{"formula": "silicon (100) surface in the 2×1 reconstruction with one hydrogen atom bonded to each dimer atom", "case": "surface Si atom (bonded to 3 Si, and to Co of the adsorbate; 0.2 Å below the adsorbate-free surface's top heavy atom; one of 2 alike) beside the adsorbed product of the step Si-H* + CoCp2 → Si-Co(C5H5)* + CpH, adsorbed at a surface density of 0.85 × 10¹⁴ per cm²", "xc": "HSE06 ΔSCF on r²SCAN+rVV10 geometries", "remark": "its lab check passed, but had no case like this; the product may have lower forms", "core-level Si 2p3/2 binding energy (from the vacuum level of the adsorbate-free surface, calibrated to one measured line) [eV]": 103.68, "core-level Si 2p3/2 binding-energy shift (relative to the substrate's own line) [eV]": -0.23}